According to r²SCAN, tetragonal HfTaMoFe6 (I4_1md) has a bulk modulus of 180 GPa.

According to r2SCAN+U, monoclinic Li3MnAl3O7 (P2_1) has a bulk modulus of 99 GPa.

At the r²SCAN level, rhombohedral MnIr2B (R3m) shows a bulk modulus of 246 GPa.

At the r2SCAN+rVV10 level, Th2OsH3O2 (Immm) shows a bulk modulus of 159 GPa.

According to r²SCAN, tetragonal Co2PdZn2 (P4/mmm) has a bulk modulus of 160 GPa.

According to r2SCAN+U, hexagonal La4Cu3WO12 (P6_3/mmc) has a bulk modulus of 118 GPa.

At the r2SCAN+U level, cubic MnO2 (manganese(IV) oxide) (Pa-3) shows a bulk modulus of 260 GPa. Experiment gives MnO2 (phase not stated) a bulk modulus of 340 GPa (polycrystal, adiabatic, Birch-Murnaghan fit, initial density 4.31 g/cm3, shock-wave Hugoniot).

At the r²SCAN level, TaWCo4B2 (P21/m) shows a bulk modulus of 276 GPa.

At the r²SCAN level, trigonal Ti9N (P-3m1) shows a bulk modulus of 129 GPa.

At the r2SCAN+U level, monoclinic SrAcFe3O7 (P2_1) shows a bulk modulus of 95 GPa.

According to r2SCAN+U, tetragonal CrRuO4 (I4_1md) has a bulk modulus of 223 GPa.

At the r2SCAN+rVV10 level, rhombohedral FeGa3O6 (R3m) shows a bulk modulus of 113 GPa.

At the r²SCAN level, hexagonal FeRu (P-6m2) shows a bulk modulus of 217 GPa.

At the GGA-PBEsol level, orthorhombic LiZr10CoPd10Pb10 (C222) shows a bulk modulus of 121 GPa.

At the r²SCAN level, tetragonal Mn2IrPd4Zn5 (P4/mmm) shows a bulk modulus of 157 GPa.

According to r2SCAN+U, Cd4Zn7CoMo12O48 (P1) has a bulk modulus of 77 GPa.

At the r²SCAN level, B2 MnNi shows a bulk modulus of 150 GPa.

According to r²SCAN, tetragonal Fe2PdPt (P4/mmm) has a bulk modulus of 197 GPa.

At the r²SCAN level, orthorhombic LuScVFe3 (Cmc2_1) shows a bulk modulus of 98 GPa.

At the r2SCAN+U level, monoclinic Cs2U2O7 (caesium diuranate) (C2/m) shows a bulk modulus of 54 GPa.

At the r²SCAN level, rhombohedral Cr3MnB8 (R-3m) (treated as non-magnetic) shows a bulk modulus of 299 GPa.

At the r2SCAN+rVV10 level, monoclinic Be2(NO3)3F (C2) shows a bulk modulus of 13 GPa.

According to r²SCAN, Cd4TlAs3 (R-3m) has a bulk modulus of 41 GPa.

At the r²SCAN level, tetragonal MnFeRu2Al2 (P4/mmm) shows a bulk modulus of 164 GPa.